Calculated properties

1. Ti<sub>2</sub>CN (P4/mmm, no. 123): DFT-PBE (remark: doubtful: it includes the strain energy of another functional's geometry) E<sub>mix</sub> (ref. TiC and TiN, both Fm-3m) -35.69 meV/atom